Computed values

* RaTe$_{3}$ [P$\bar{4}$2$_{1}$m]: DFT (PBEsol) electron–phonon contribution to dE_g/dT near 300 K (lattice held fixed) -0.489 meV/K, optical dielectric constant ε$_{∞}$ (PBEsol) 13.60, ε$_{0}$ (PBEsol) 27.8, average energy of the IR-active phonons calculated with PBEsol 11 meV